DFT results

compound  symmetry  theory  elastic constant C44 [GPa]
KLi2BN2  I4/mmm  PET-OMat-S (machine-learned potential)  22.10